Simulation summary

At the PBE level, CoOsP6 [C2/m] shows a net magnetic moment of 0.00 μB/atom.
According to r2SCAN, AuLi2N3 [R-3m] has a net magnetic moment of 0.00 μB/atom.
According to r2SCAN, Al4K3Te8Tl [Cc] has a net magnetic moment of 0.00 μB/atom.
At the r2SCAN level, F3LiMg [R3c] shows a net magnetic moment of 0.00 μB/atom.